First-principles data

Crystal & Space group & System & Theory & Remark & Result \\
\hline
monoclinic ordered In0.5Ga0.5P0.75As0.25 & Cm & - & r2SCAN+D3(BJ) & - & atomic volume 23.3 Å³ per atom \\
rhombohedral AcOH & R-3m & (10-10) face, 7.2 Å film & BEEF-vdW & doubtful: it includes the strain energy of another functional's geometry & γ_surf 1.02 J m-2 \\
orthorhombic Ga5AlP5Sb & Pmm2 & neutral missing Ga atom (v(Ga)) (site 2 of 5), 24-atom cell, from the pure elements & PET-OMat-S (machine-learned potential) & - & formation energy 3.97 eV \\
tetragonal Ba2MgSi2O7 (dibarium magnesium disilicate) & P-421m & - & LMBJ & doubtful & hole conductivity effective mass (directional harmonic mean) 6.071 m₀ \\
L12 TiAl3 & Pm-3m & (111) surface, 6.8 Å film & r2SCAN+rVV10 & doubtful: it includes the strain energy of another functional's geometry & γ_surf 1.36 J m-2 \\
monoclinic ordered LaSe0.5S1.5 & Pc & - & HSE06 & - & theoretical bandgap 0.85 eV \\
monoclinic ordered HfS1.2Se0.4Te0.4 & Cm & neutral missing Te atom (v(Te)) (site 1 of 2), 30-atom cell, from the pure elements & r2SCAN+D3(BJ) & - & formation energy 3.16 eV \\
triclinic ZrW6B7 & P-1 & close pair & PET-OMAD-S (machine-learned potential) & - & defect–defect interaction energy (negative if attractive) 0.089 eV \\
monoclinic TlHfSe2Cl & P21/m & As substituting for Se (As(Se)) (3-fold site), 1 in 16 & HSE06 & - & theoretical widest band gap in the vicinity of the Fermi level 1.356 eV; theoretical gap between the highest occupied and lowest unoccupied levels 0.000 eV \\
orthorhombic Nb2TiVO8 & Imm2 & - & HSE06 & - & theoretical bandgap 0.00 eV \\
Cd3Hg2SeS4 & Imm2 & - & HSE06 & - & mixing enthalpy with respect to Imm2 Cd3Hg2Se5 and Imm2 Cd3Hg2S5 8.646 meV atom⁻¹ \\
triclinic Sr4Ta2PN5 & P1 & middle pair & r2SCAN & - & defect–defect interaction energy (negative if attractive) -0.567 eV \\
tetragonal AgCu3Zn4 & P4/mmm & Cd substituting for Cu (Cd(Cu)) (site 3 of 3), 1 in 12 & r2SCAN & - & ΔE_sub 0.83 eV \\
trigonal Y3ZnGa2 & P-3m1 & - & PBEsol & - & min. optical phonon freq. at Γ (imag. as negative) 59.16 cm⁻¹ \\
triclinic In2Ga5P6As & P1 & Al substituting for In (Al(In)) (next to 2 As and 2 P), 1 in 4 & mBEEF & - & theoretical widest band gap in the vicinity of the Fermi level 1.819 eV; theoretical gap between the highest occupied and lowest unoccupied levels 1.819 eV \\
Tl2HfSe3 & P21/m & (010) surface, 4.0 Å film & HISS & - & theoretical bandgap 3.07 eV \\
trigonal InGa2N2As & P3m1 & (11-20) face, 3.6 Å film & optB88-vdW & - & electron affinity 3.45 eV \\
FePd8 & I4/mmm & neutral Pd vacancy (next to 1 Fe and 11 Pd), 27-atom cell & HSE06 & - & highest spin moment of any atom 3.849 μ_B \\
In3GaSb4 & Pm-3m & - & SevenNet-0 (machine-learned potential) & doubtful: the cell and its end members may not have kept one structure & mixing enthalpy with respect to Fm-3m InSb and Fm-3m GaSb 11.26 meV atom⁻¹ \\
trigonal Hf2VS4Se2 & P-3m1 & neutral Hf-on-vanadium antisite (Hf(V)), 36-atom cell, from the pure elements & r2SCAN+D3(BJ) & - & formation energy -2.18 eV \\
MnFePd4Al8 & P2/m & - & r2SCAN & - & DOS near EF (about ±0.4 eV) 0.352 states/eV per atom; spin polarization around the Fermi energy -16.27 %; highest spin moment of any atom 3.431 μ_B; mixing enthalpy with respect to R-3m MnPd2Al4 and R-3m FePd2Al4 -8.783 meV atom⁻¹ \\
FrRb3Te2 & P-4m2 & neutral Rb vacancy (site 1 of 3), 24-atom cell & r2SCAN & - & average outward displacement of the defect's nearest neighbors 0.172 Å; greatest distance moved by any host atom 0.205 Å \\
triclinic ordered Sn0.5Ge0.5S0.25Te0.75 & P-1 & - & HSE06 & - & theoretical bandgap 0.43 eV \\
hexagonal HgP2 & P63/mmc & (11-20) face, 9.9 Å film & PBEsol & - & work function φ 4.99 eV \\
MnFeCo2Ni4 & C2/m & Ti substituting for Mn, 1 in 4 & r2SCAN & doubtful: it includes the strain energy of another functional's geometry & ΔE_sub -0.62 eV \\
tetragonal MgB2S4 & I4/m & (101) face, 12.3 Å film & HSE06 & - & average distance from each atom to its closest neighbor 1.955 Å; vertical distance between the film's topmost and bottommost nuclei 11.27 Å; minimum nearest-neighbour distance 1.746 Å \\
rhombohedral RbBiF6 (rubidium hexafluorobismuthate) & R-3 & neutral O interstitial (O(i)), 24-atom cell & HSE06 & - & theoretical widest band gap in the vicinity of the Fermi level 3.840 eV; theoretical gap between the highest occupied and lowest unoccupied levels 3.840 eV \\
hexagonal Mg14ZnSi & P-6m2 & neutral missing Mg atom (v(Mg)) (next to 10 Mg, 1 Si and 1 Zn), 32-atom cell, from the pure elements & r2SCAN+rVV10 & doubtful: it includes the strain energy of another functional's geometry & formation energy 0.75 eV \\
WCr3 & Fm-3m & neutral W-on-Cr antisite (next to 8 Cr), 32-atom cell & r2SCAN & doubtful & spin polarization around the Fermi energy -19.15 %; highest spin moment of any atom 2.241 μ_B \\
monoclinic Ti8C6SbAs & P2/m & - & PBEsol & - & enthalpy of formation -0.86 eV atom⁻¹ \\
tetragonal Co2Al3 & I4/mmm & neutral missing Co atom (v(Co)), 25-atom cell & PBEsol & - & DOS near EF (about ±0.4 eV) 0.429 states/eV per atom; spin polarization around the Fermi energy 4.05 %; total spin magnetic moment of the cell 2.621 μ_B; highest spin moment of any atom 0.566 μ_B \\
orthorhombic ordered Ba0.5Ca0.5Pd5 & Pmmm & - & PBEsol & - & DOS near EF (about ±0.4 eV) 0.849 states/eV per atom \\